Calculated properties

At the DFT-PBEsol level, the band of the O-H stretch of weakly hydrogen-bonded OH bonded to two Al (the lower in wavenumber of 2 such; one mode per cell) at the reacting site before the step O-SiMe3* + ZnEt2 → O-ZnEt* + SiMe3Et (earlier: SiMe3(NMe2) binds at O-H and loses NMe2 as HNMe2) on hydroxyl-covered (0001) face of alpha-Al2O3 with 15.3 bridged OH groups/nm² (1.4 nm² per periodic cell) (remark: not checked against measurements) shows a surface-normal component of the infrared intensity per cell of 49 km/mol.
According to DFT-PBEsol, the band of the skeletal bend at CH bonded to two C and Ru (mixed with the antisymmetric Ru-C stretch of CH bonded to two C and Ru; 3 modes per cell) at the reacting site after the step RuCp2 → C10H9Ru* + H* (RuCp2 dissociates at a C-H bond of a ring) on Ru(0001), with a quarter layer of O in hcp hollows (2×2) (1.0 nm² per periodic cell) (remark: not checked against measurements; the product may have lower forms) has a surface-normal component of the infrared intensity per cell of 0.3 km/mol.
According to r2SCAN+rVV10, Cl-adsorbed Rh(100) (θ = 10.5 Cl/nm², initially adsorbate-free surface) (1.15 nm² slab cell) (remark: from a provisional projection; its electronic state is in doubt; r2SCAN+rVV10's magnetism here may be an artefact) has a mean Cl-Rh ICOHP for added chlorine bonded to 2 Rh of -2.13 eV and a mean ICOBI per Cl–Rh bond, added Cl with 2 Rh neighbours of 0.31.
According to harmonic transition-state theory on optB88-vdW//rev-vdW-DF2, the reaction AlH(Me-amd)* → AlH* + Me-amd* on Al/Cu-terminated η2-CuAl(001) (axes b < c < a) (Me-amd: N,N'-dimethylacetamidinate) (remark: the same calculation in rev-vdW-DF2 missed its lab check on barriers) has a log10 of the forward rate coefficient in s⁻¹ at 200 °C of 4.5, a log10 of the forward rate coefficient in s⁻¹ at 300 °C of 6.2, a log10 of the forward rate coefficient in s⁻¹ at 400 °C of 7.3 and a log10 of the reverse rate coefficient in s⁻¹ per surface site at 300 °C, for unit coverages of the reacting species of 6.5.
At the r2SCAN+rVV10//rev-vdW-DF2 level, Ni(CH2CHCH2)2 on nickel-terminated δ-Ni2Si(100) (axes b < a < c) with a pre-existing SiCl coverage of 8.6 per nm² (slab cell with a surface area of 1.05 nm²) (remark: the same calculation in rev-vdW-DF2 missed its lab check on clean surfaces; the layer has a lower arrangement that the search missed) shows a chemisorption or physisorption energy (negative if bound) of -0.53 eV.
At the optB88-vdW//rev-vdW-DF2 level, the reaction Ni(CH3CH(CH3)NCHCHNC(CH3)CH3)(iPr-dad)* → Ni(iPr-dad)* + CH3CH(CH3)NCHCHNC(CH3)CH3* on Ni(111) (iPr-dad: 1,4-diisopropyl-1,4-diazabutadiene) (remark: this method puts whole depositions too far uphill; close to its periodic image, so may depend on the cell's size) shows a reaction energy with each species adsorbed separately of -0.07 eV.
At the LAK on r2SCAN geometries level, an O atom (bonded to 2 In and 2 Zn; to 2 In and 1 Zn without the defect; 2.60 Å from the defect) at an O vacancy holding two H (charge 0; as one H on metal and a hydroxyl; the missing O was bonded to 3 In; nearest metals In at 2.0 Å, In at 2.2 Å, In at 2.3 Å, Zn at 3.0 Å and In at 3.2 Å) in a-InGaZnO4 (remark: such values missed their lab check; a learned potential made the glass; includes a lasting rearrangement of the glass) shows a ¹⁷O NMR quadrupolar coupling parameter C_Q of 2.60 MHz.
According to DFT-r2SCAN, a Ga_As-C_As pair in zincblende gallium monoarsenide (charge state +1, Cs symmetry) (remark: the structure may be metastable in r2SCAN; the ground state's spin is unsure) has an average C–Ga bond length (4 bonds of the defect C, 64-site supercell, single k-point) of 2.038 Å and a total spin moment m_spin of 0 μB.
According to rev-vdW-DF2//r2SCAN+rVV10, Ta(NMe2)5 adsorbed on Si(111), with one Cl on each top Si atom (molecularly adsorbed at 0.87 per nm²) (remark: not checked against measurements; the gap nearly closes, so it's sensitive to the cell and method) has an E_slab+ads − E_slab − E_ads,free of -0.58 eV.
According to DFT-r2SCAN, an O atom (bonded to 3 Ga; to 1 In and 2 Ga without the defect; 2.97 Å from the defect) at an O vacancy holding one H (charge +1; as H on metal; the missing O was bonded to 3 Ga; nearest metals Ga at 1.7 Å, Ga at 1.9 Å, Ga at 2.2 Å, In at 3.2 Å and Ga at 3.7 Å) in a-In-Ga-O (cation ratio In:Ga = 1:2) (remark: such values missed their lab check; a learned potential made the glass; includes a lasting rearrangement of the glass) has a ¹⁷O NMR quadrupolar coupling parameter C_Q of 4.58 MHz and a η (EFG) of 0.73.
According to DD-PBE0 on HSE06 geometries, a Sc_Al-Hf_Al pair in 2H-aluminium nitride (charge -1, spin 1, about Cs symmetry, nucleus: Sc with 4 N at 2.09 to 2.15 Å, part of the defect, 2.79 Å from the atom with the most spin) (remark: transition-metal guests' couplings missed their lab check; the orbital term is left out, and may be large) has an isotropic ⁴⁵Sc hyperfine coupling constant A_iso of 9.60 MHz and a ⁴⁵Sc dipolar hyperfine coupling constant T (A_∥ = a_iso + 2T) of 8.49 MHz.
According to HSE06 on r2SCAN geometries, a Ga atom (neighbours O at 1.90, 1.93, 1.94 and 2.06 Å; H at 1.57 Å; nearest metal Ga at 3.04 Å; 1.57 Å from the defect) at an O vacancy holding one H (charge -1; as H on metal; the missing O was bonded to 1 In and 2 Ga; nearest metals In at 1.5 Å, Ga at 2.1 Å, Ga at 2.1 Å, In at 3.2 Å and Ga at 3.4 Å) in a-In-Ga-O (cation ratio In:Ga = 2:1) (remark: such values missed their lab check; a learned potential made the glass; the structure isn't a minimum in HSE06; it may ionize in a larger cell; metals trap two of the electrons, and in HSE06 such forms are almost never as stable as charge +1) has a nuclear quadrupole coupling constant C_Q of ⁷¹Ga of -15.2 MHz and a η (EFG) of 0.37.